BaSrAgBi [F-43m, no. 216] | PET-OMat-S (machine-learned potential) | lowest optical phonon frequency at Γ (imaginary shown as negative): 52.32 cm-1
MgYAuAg [F-43m, no. 216] | DFT-PBEsol | lowest optical phonon frequency at Γ (imaginary shown as negative): 66.61 cm-1
SrIn2N2 [P63/mmc, no. 194] | DFT-PBEsol | lowest optical phonon frequency at Γ (imaginary shown as negative): 36.56 cm-1
Cu2SiSSe2 [Cmc21, no. 36] | DFT-PBEsol | lowest optical phonon frequency at Γ (imaginary shown as negative): 54.22 cm-1
Heusler HfPd2Sn | DFT-PBEsol | lowest optical phonon frequency at Γ (imaginary shown as negative): 90.50 cm-1
CoPd2Ni4 [R3m, no. 160] | EAM (force field) | lowest optical phonon frequency at Γ (imaginary shown as negative): 48.18 cm-1
Sr3Au2In7 [C2/m, no. 12] | DFT-PBEsol | lowest optical phonon frequency at Γ (imaginary shown as negative): 34.43 cm-1
Ta2V2CN3 [P3m1, no. 156] | DFT-PBEsol | lowest optical phonon frequency at Γ (imaginary shown as negative): 39.44 cm-1
RuNi2Cu [R3m, no. 160] | PET-OMat-S (machine-learned potential) | lowest optical phonon frequency at Γ (imaginary shown as negative): 89.73 cm-1
Mn2FeGa [Fm-3m, no. 225] | DFT-PBEsol | lowest optical phonon frequency at Γ (imaginary shown as negative): 211.5 cm-1
Mg3Y3Ir2Au [P-62m] | DFT-PBEsol | lowest optical phonon frequency at Γ (imaginary shown as negative): 78.26 cm-1
In5S7 [C2/m, no. 12] | PET-MAD-S 1.6 (machine-learned potential) | lowest optical phonon frequency at Γ (imaginary shown as negative): 23.65 cm-1
TiFe2Co5 [I4/mmm] | PET-OMat-S (machine-learned potential) | lowest optical phonon frequency at Γ (imaginary shown as negative): 165.1 cm-1
RhCo4Pt3 [C2/m] | DFT-PBEsol | lowest optical phonon frequency at Γ (imaginary shown as negative): 66.57 cm-1
Pt7Ag5 [P2/m, no. 10] | EAM (force field) | lowest optical phonon frequency at Γ (imaginary shown as negative): 68.60 cm-1
Ni2PTe2 [P63/mmc, no. 194] | rVV10 | lowest optical phonon frequency at Γ (imaginary shown as negative): 11.41 cm-1
RbInP [C2/m, no. 12] | MACE-MPA-0 (machine-learned potential) | lowest optical phonon frequency at Γ (imaginary shown as negative): 44.56 cm-1
RhPt4 [R-3m, no. 166] | DFT-PBEsol | lowest optical phonon frequency at Γ (imaginary shown as negative): 46.38 cm-1
Sc2Zr2Ag [I4/mmm] | DFT-PBEsol | lowest optical phonon frequency at Γ (imaginary shown as negative): 79.92 cm-1
FePdAl2 [P4/mmm, no. 123] | SevenNet-l3i5 (machine-learned potential) | lowest optical phonon frequency at Γ (imaginary shown as negative): 123.1 cm-1
GaTaO4 [Pbcn, no. 60] | MACE-MPA-0 (machine-learned potential) | lowest optical phonon frequency at Γ (imaginary shown as negative): 79.88 cm-1
CaNi2O5 [Pmmn, no. 59] | PET-OMat-S (machine-learned potential) | lowest optical phonon frequency at Γ (imaginary shown as negative): 79.15 cm-1
FeCo2Al8 [Immm, no. 71] | MACE-MPA-0 (machine-learned potential) (remark: not the ground state) | lowest optical phonon frequency at Γ (imaginary shown as negative): 95.11 cm-1
CdHg2S3 [Imm2, no. 44] | MACE-MPA-0 (machine-learned potential) | lowest optical phonon frequency at Γ (imaginary shown as negative): 27.20 cm-1